Computed values

At the GGA-PBEsol level, a (0 0 1)-oriented Cr5Si3 surface (I4/mcm) (nonmagnetic calculation) shows a surface energy σ of 2.74 J/m².